CuxAg1−xGaTe2 (x = 0.25) (I-42d), random solid solution by r²SCAN+rVV10 -> mixing energy 4.5 meV/atom, interaction parameter 0.096 eV per shared site, density 5.98 g/cm³, volume above Vegard's law 0.0 %
alpha-quartz GeO2 (P3121), N on O's site next to interstitial H by HSE06 -> transition level above valence band (+2/+1) 0.08 eV, transition level below conduction band (+2/+1) 5.39 eV, transition level above valence band (+1/0) 1.38 eV, transition level below conduction band (+1/0) 4.09 eV
Tm₂(C₂O₄)₃·6H₂O (P1̄), (1̄21)-oriented surface, outermost layer TmC₂O₆H₅, subsurface CO₃H by r²SCAN+rVV10 -> work function 3.71 eV
C₃H₅LiO₄ (P2₁/c), (112̄)-oriented surface, outermost layer H (out of Li₂H₅CO), subsurface Li₂H₄CO (out of Li₂H₅CO) and HO₃ by r²SCAN+rVV10 -> surface energy 0.33 J/m²
Cu1 Rh1 S4 Si1 (Imma), (110)-oriented surface, outermost layer a half layer of Cu, subsurface 2 S, from the bulk band edges by r²SCAN -> electron affinity 4.56 eV
Al11 Mn4 (P1̄), (100)-oriented surface, outermost layer a half layer of Al, subsurface Al and 2 Al by r²SCAN -> tensile surface stress averaged over directions 0.4 N/m
In3AsSe6 (P-1), As on In's site, site 2i at 0.35 0.64 0.64, in the growth that favours it most by r²SCAN+rVV10 with HSE06 band edges -> formation energy with Fermi level at valence band top (charge 0) 0.17 eV, formation energy with Fermi level at valence band top (charge -1) 1.91 eV, formation energy with Fermi level at valence band top (charge -2) 3.54 eV
Tl2Nb6VCl18 (R-3), (01-12) surface, ending in Tl over Cl, from the bulk band edges by r²SCAN+U -> ionization energy 4.60 eV
Ag2Ni2TeO6 (C2/m), (001) surface, ending in half a plane of Ag over 3 O by r²SCAN+U -> moment within spheres of topmost atoms (Ni) 1.68 μB
O4 Ti1 V2 (Fd3̄m), neutral vanadium monovacancy (v_V), V-rich by r²SCAN+U -> change of net moment 1 μB
H6 Mg2 Na2 Ni1 (Pnma), (101)-oriented surface, outermost layer Na, subsurface NaH₂, from the bulk band edges by r²SCAN -> electron affinity 0.94 eV
Ba1 O8 Te1 V2 (P2₁/c), fluorine incorporated on the oxygen sublattice (F_O), site 4e at 0.37 0.54 0.95 by r²SCAN with HSE06 band edges -> zero phonon line (hole capture at charge 0) 2.27 eV, relaxation energy (hole capture at charge 0) 1.19 eV, mean phonon energy (hole capture at charge 0) 67 meV, classical barrier to nonradiative capture (hole capture at charge 0) 0.24 eV, emission peak if radiative (hole capture at charge 0) 1.08 eV, emission width at 300 K (hole capture at charge 0) 0.72 eV
Cd2 Hg1 S3 (Cmc2₁), (010)-oriented surface, outermost layer Cd2 Hg1 S3, subsurface Cd2 Hg1 S3, from the bulk band edges by HSE06 -> ionization energy 6.52 eV
AgInS2 (Pna21), self-trapped hole by r²SCAN (remark: no self-trapped carrier was found) -> trapping energy 0.00 eV
Cd1 Cu2 S3 Se1 Si1 (Cm), phosphorus incorporated on the silicon sublattice (PSi) by r²SCAN with HSE06 band edges -> emission width at 300 K (hole capture at charge 0) 0.37 eV
Pd1 Sn1 Y1 (P6̄2m), (112̄1)-oriented surface, outermost layer 2 Pd, subsurface 2 Y and, on the other side, outermost layer PdSn, subsurface Y by r²SCAN -> mean surface energy 1.09 J/m², mean tensile surface stress averaged over directions 1.4 N/m